DFT (r2SCAN) run on Sn5SSe3Te (space group R3m) (remark: doubtful: the gap is so narrow that the bands may be inverted) finished: directionally averaged hole effective mass (harmonic mean) = 0.241 m_0